Computed values

Compound  Symmetry  Theory  Band gap by r2SCANh [eV]  Excess of the least direct gap over the band gap by r2SCANh [eV]
FeGa3As4  P-4m2  r²SCANh  1.46  0.03